Computed values

With HSE06, we obtain for an As-on-Mg substitution in MgZn₇Se₈ in F-43m (ordered phase of the alloy) a distance from the As atom to its nearest neighbour, Zn (charge -1) of 2.51 Å and a displacement of the As atom from the lattice site (charge -1) of 0.84 Å.